Simulation summary

Si2Te, two-dimensional crystal | DFT (r2SCAN) | unit cell dimension a: 3.833 Å | b: 3.993 Å | vertical height h between the lowest and highest atoms: 7.236 Å
CoCuO3 (cobalt copper oxide) in No. 148 | DFT (r2SCAN) | unit cell dimension a: 4.832 Å | unit-cell edge length c: 13.28 Å
Nb2CSe2, N substituting for C in a sheet, 1 in 9 | DFT (r2SCAN) | unit cell dimension a: 3.336 Å | vertical height h between the lowest and highest atoms: 5.891 Å | per-atom area change ΔA/A0: 0.104 %
Cd3Hg2Se5 (cadmium mercury selenide) in No. 8, P_Se (site 3 of 5), sublattice concentration 1/15 | DFT (r2SCAN) | unit cell dimension a: 14.37 Å | b: 4.334 Å | unit-cell edge length c: 10.63 Å | avg. dopant–NN distance (4 neighbors): 2.489 Å | change in average atomic volume: -1.005 %